crystal & symmetry & case & functional & theoretical band gap [eV] \\
\hline
In4SbPBi2 & I-4 & +3% biaxial strain in the (001) plane, other dimensions held & r²SCAN+rVV10 & 0.00 \\